DFT results

ωB97M-V//r2SCAN+rVV10 gives a neutral Si atom on C's site in clean diamond(001)-2×1 (1.01 nm² cell) (remark: r2SCAN+rVV10 missed its lab check; a structure isn't fully relaxed; its electronic state is in doubt) a segregation energy from the ninth atomic layer to the fourth atomic layer (under a dimer row) (negative if favourable) of 1.48 eV.